Computed values

Formula	Space group	Theory	Result
NbPd2Te3	No. 11	r2SCAN+rVV10	interband ε2 (0.5 eV) 25; interband ε2 (0.75 eV) 13; interband ε2 (1 eV) 15; interband ε2 (1.25 eV) 15; interband ε2 (1.5 eV) 13; interband ε2 (2 eV) 15
La2Ir4Ga3Sn	No. 115	DFT-r2SCAN	interband ε2 (3 eV) 15; interband ε2 (5 eV) 7.1
Li2Sc2IrPdSn2	No. 115	DFT-r2SCAN	interband ε2 (0.5 eV) 20; interband ε2 (0.75 eV) 3.0; interband ε2 (1 eV) 1.0; interband ε2 (1.25 eV) 0.56; interband ε2 (1.5 eV) 1.6; interband ε2 (2 eV) 9.6
La2Pd4AlGe3	No. 115	DFT-r2SCAN	interband ε2 (0.5 eV) 85; interband ε2 (0.75 eV) 42; interband ε2 (1 eV) 24; interband ε2 (1.25 eV) 18; interband ε2 (1.5 eV) 16; interband ε2 (2 eV) 13
antiperovskite Sm3AlC	-	DFT-r2SCAN	interband ε2 (0.5 eV) 30; interband ε2 (0.75 eV) 29; interband ε2 (1 eV) 21; interband ε2 (1.25 eV) 16; interband ε2 (1.5 eV) 15; interband ε2 (2 eV) 20
SrLa2Bi9	No. 123	r2SCAN+rVV10	interband ε2 (0.5 eV) 66; interband ε2 (0.75 eV) 46; interband ε2 (1 eV) 39; interband ε2 (1.25 eV) 39; interband ε2 (1.5 eV) 32; interband ε2 (2 eV) 21
SrZn3Sb3	No. 148	r2SCAN+rVV10	interband ε2 (0.5 eV) 21; interband ε2 (0.75 eV) 17; interband ε2 (1 eV) 13; interband ε2 (1.25 eV) 6.5; interband ε2 (1.5 eV) 3.9; interband ε2 (2 eV) 3.8
ScZr2	No. 63	DFT-r2SCAN	interband ε2 (0.5 eV) 59; interband ε2 (0.75 eV) 53; interband ε2 (1 eV) 35; interband ε2 (1.25 eV) 27; interband ε2 (1.5 eV) 26; interband ε2 (2 eV) 26
Ni3PdGa3Al	No. 146	DFT-r2SCAN	interband ε2 (3 eV) 15; interband ε2 (5 eV) 10
ordered La3In0.5Ga0.5	No. 123	DFT-r2SCAN	interband ε2 (0.5 eV) 54; interband ε2 (0.75 eV) 45; interband ε2 (1 eV) 47; interband ε2 (1.25 eV) 41; interband ε2 (1.5 eV) 37; interband ε2 (2 eV) 27
CaLa2Ru	C2/m	DFT-r2SCAN	interband ε2 (0.5 eV) 67; interband ε2 (0.75 eV) 48; interband ε2 (1 eV) 34; interband ε2 (1.25 eV) 26; interband ε2 (1.5 eV) 21; interband ε2 (2 eV) 19
Ca2LaIr9	R-3m	DFT-r2SCAN	interband ε2 (3 eV) 16; interband ε2 (5 eV) 8.2